DFT results

Y2WO6 in C2/c was studied in derived from HSE06, and from the study of self-trapping (r²SCAN, with the carrier's self-interaction removed), with any spin-orbit correction, where its computed band gap, with any spin-orbit shift, less the depth of the self-trapped electron's level equals 2.40 eV. Within derived from HSE06, and from the study of self-trapping (r²SCAN, with the carrier's self-interaction removed), with any spin-orbit correction, SnWO4 (tin(II) tungstate) in P2_1/c is found to have a computed band gap, with any spin-orbit shift, less the depth of the self-trapped electron's level of 1.73 eV.